Calculations on Pb4SnS4Se [I4mm] with PBEsol (remark: doubtful: it includes the strain energy of another functional's geometry) yield an enthalpy of formation of -0.5 eV per atom.

Calculations on the (110) surface of Zr2PtCu [P4/mmm] (4.7 Å film) with PBEsol yield a γ_surf of 1.8 J m-2.

Calculations on the point defect P_Te in In4TeSe2S [P3m1] (sublattice concentration 1/4) with PBE+D3(BJ) yield a substitution energy of 1.1 eV.

Calculations on an IrInBi(110) slab [F-43m] (11.4 Å slab) with PBE yield an electronic density of states near the Fermi level (within about 0.2 eV) of 0.541 states/eV per atom.

With PBEsol, we obtain for the point defect Al_As^{×} (site 1 of 4) in Al8As7Sb [C2] (simulation box of 32 atoms) an average outward displacement of the defect's nearest neighbors of 0.074 angstrom and a displacement d_max of the most displaced host atom of 0.256 angstrom.

Calculations on NaAgSc2Se4 [P4/mmm] with PET-MAD-S 1.6 (machine-learned potential) yield an incompressibility of 81 GPa.

Calculations on the (010) surface of α-PbO2-type GeO2 [Pbcn] (8.1 Å film) with PBE yield an electron affinity χ of 6.5 eV.

With PBE, we obtain for CoAg [R-3m] an electronic density of states near the Fermi level (within about 0.4 eV) of 1.060 states/eV per atom, a spin polarization near EF of -70.63 % and a highest spin magnetic moment among all atomic sites of 1.766 μB.